Q: What does r2SCAN+U give for a (001) slab of monoclinic Na₃Fe(CO₃)(PO₄) (P2₁/m) (NaO-terminated, with C and O beneath)?
A: The sphere-integrated magnetic moment of the topmost iron atoms is 3.45 μB.

Task: estimate the r2SCAN with HSE06 band edges result for an O self-interstitial in orthorhombic Y₂WO₆ (P2₁2₁2₁) (in the growth that favours it most).
Answer: formation energy (charge +2, Fermi level at VBM) -0.68 eV, formation energy (charge +1, Fermi level at VBM) 0.57 eV, formation energy (charge 0, Fermi level at VBM) 2.26 eV, formation energy (charge -1, Fermi level at VBM) 5.01 eV and formation energy (charge -2, Fermi level at VBM) 7.48 eV

Task: estimate the r2SCAN with HSE06 band edges result for a Mg self-interstitial in dolomite CaMg(CO₃)₂ (remark: further charges may be stable).
Answer: 300 K emission peak width (FWHM) for capture of a CBM electron by the +2 charge state 0.99 eV

Task: estimate the r2SCAN+rVV10 result for monoclinic Ta₂NbTe₆ (C2/m).
Answer: area-normalized exfoliation energy 27.1 meV/Å^2, layer exfoliation energy (ΔE_exf) 107 meV per atom, monolayer density of states at the Fermi level 0.52 per eV per atom, monolayer WF 4.97 eV and layer thickness z_max − z_min from atomic coordinates 3.95 angstrom

Task: estimate the r2SCAN result for the (11-20) surface of Cu4SnP10 (R3m) (ending in half a plane of Cu2P6 over Cu2SnP4).
Answer: perpendicular relaxation of the outermost phosphorus atoms away from the slab's central plane 0.05 angstrom and perpendicular relaxation of the outermost copper atoms away from the slab's central plane -0.82 angstrom

Q: What does r2SCAN+U give for a (100) slab of monoclinic Mn₂Si(P₂O₇)₂ (C2/c) (Mn-terminated, with O beneath)?
A: The perpendicular relaxation of the outermost manganese atoms away from the slab's central plane is -0.89 angstrom.

Task: estimate the r2SCAN result for a (001) slab of tetragonal MgCuAs (P4/nmm) (Mg-terminated, with As beneath).
Answer: azimuthally averaged tensile surface stress 1.6 N/m

Task: estimate the r2SCAN result for a (101̄1) slab of hexagonal HfAuGa (P6̄m2) (terminated by a half-occupied layer of Au, with Hf beneath).
Answer: vacuum work function 4.2 eV

Q: What does r2SCAN give for a (110) slab of orthorhombic ordered Ba₁.₅Ca₀.₅Sn (Ibam) (terminated by a half-occupied layer of Ba, with Ba beneath)?
A: The perpendicular relaxation of the outermost barium atoms away from the slab's central plane is -0.08 angstrom.

Task: estimate the r2SCAN with HSE06 band edges result for interstitial H in HfO2 (Pca21) (in the growth that favours it most).
Answer: formation energy for EF in the middle of the band gap 1.28 eV

Q: What does r2SCAN+rVV10 with HSE06 band edges give for O on S's site in WS2 (P-6m2) (site 2g at 0 0 0.4, in the growth that favours it most)?
A: The formation energy (charge 0, Fermi level at VBM) is 0.45 eV.

Task: estimate the r2SCAN result for a (111) slab of cubic Cu₁₃Ge₃MoS₁₆ (P4̄3n) (terminated by 10 S (out of 16 S), with Cu₁₀Ge₃ (out of Cu₁₃Ge₃) and Mo beneath and, on the other side, terminated by 3 Cu (out of Cu₁₃Ge₃), with 6 S (out of 16 S) and Mo beneath).
Answer: average surface energy 0.75 J/m^2 and directionally averaged mean tensile surface stress f -0.1 N/m

Q: What does PBE0 give for O on N's site next to Si on Al's site in wurtzite AlN (P63mc) (remark: at or just beyond a band edge in HSE06)?
A: The (-1/-2) CTL above the VBM is 6.07 eV and the (-1/-2) CTL below the CBM is 0.25 eV.

Q: What does HSE06 give for a (110) slab of tetragonal Sc₂WO₆ (P4₂/mnm) (O-terminated, with 2 O beneath, from the bulk band edges)?
A: The ionization potential (IP) is 8.2 eV.

Q: What does r2SCAN give for the complex formed by a Sn substitutional on In and a W substitutional on In in c-In₂O₃?
A: The pairing energy ((Sn_In-W_In)⁺⁴ formed from Sn_In⁺¹ + W_In⁺³, energy released on pairing) is -0.99 eV.

Q: What does HSE06 give for the complex formed by a N substitutional on P and a P vacancy defect in cubic InP (F4̄3m)?
A: The metastable (+3/+2) CTL above the VBM is 0.49 eV, the metastable (+3/+2) CTL below the CBM is 0.86 eV, the metastable (+2/+1) CTL above the VBM is 0.12 eV, the metastable (+2/+1) CTL below the CBM is 1.23 eV, the metastable (+1/0) CTL above the VBM is 1.08 eV and the metastable (+1/0) CTL below the CBM is 0.27 eV.

Task: estimate the r2SCAN+rVV10 with HSE06 band edges result for Sn on Zr's site in Zr3Sn2Se8 (C2/m) (site 2a at 0 0 0) (remark: further charges may be stable).
Answer: (0/-2) CTL above the VBM 0.61 eV and (0/-2) CTL below the CBM 0.29 eV

Q: What does r2SCAN give for a (101̄0) slab of trigonal LaScCu₂Si₂ (P3̄m1) (terminated by a half-occupied layer of LaSc, with CuSi beneath)?
A: The surface energy σ is 1.9 J/m^2.

Task: estimate the r2SCAN result for the (001) surface of SrGa2(P2O7)2 (P-1) (ending in half a plane of SrGa over O).
Answer: perpendicular relaxation of the outermost gallium atoms away from the slab's central plane -0.86 angstrom and perpendicular relaxation of the outermost strontium atoms away from the slab's central plane -0.38 angstrom

Task: estimate the r2SCAN result for a (201̄) slab of monoclinic Y₃IrGa₃ (C2/m) (Y-terminated, with Y and Ga beneath).
Answer: perpendicular relaxation of the outermost yttrium atoms away from the slab's central plane -0.26 angstrom

Q: What does DD-RSH-CAM give for Pr on In's site in In2MoO4(TeO3)2 (P21/c) (site 4e at 0.03 0.21 0.19) (remark: 4f levels left out)?
A: The (+2/0) CTL above the VBM is 1.82 eV and the (+2/0) CTL below the CBM is 2.97 eV.

Task: estimate the r2SCAN result for a (011) slab of orthorhombic ZnCoPdO₄ (Imma) (terminated by a half-occupied layer of Pd, with Zn beneath).
Answer: occupied surface-state energy referenced to the valence band top 0.16 eV and azimuthally averaged tensile surface stress 1.6 N/m

Q: What does HSE06 give for a (100) slab of orthorhombic BaCu₂SnSe₄ (Ama2) (terminated by a half-occupied layer of Ba, with Se beneath, from the bulk band edges)?
A: The ionization potential (IP) is 4.2 eV.

Q: What does r2SCAN+rVV10 give for AuSb2S2 (P21/m)?
A: The interlayer spacing in the crystal is 5.13 angstrom and the distance of closest approach between atoms of different layers is 3.40 angstrom.